DFT-PBEsol gives Ti2Ni2In in #127 a heat of formation of -0.4 eV atom⁻¹.
DFT-PBEsol gives ordered SrS0.8Se0.2 in #12 a heat of formation of -2.2 eV atom⁻¹.
r2SCAN-L gives Sn2S in #194 a heat of formation of -0.1 eV atom⁻¹.
TPSS predicts that hafnium oxide in #61 has a heat of formation of -3.6 eV atom⁻¹. In the lab, HfO2 (phase not stated) shows a formation enthalpy of -1120 kJ/mol (298 K).